{"formula": "Y2Pt2Ga", "sg": "C2/c", "xc": "DFT-r2SCAN", "mean net atomic charge of Y from Bader analysis [e]": 1.71, "mean net atomic charge of Pt from Bader analysis [e]": -1.61, "mean net atomic charge of Ga from Bader analysis [e]": -0.20}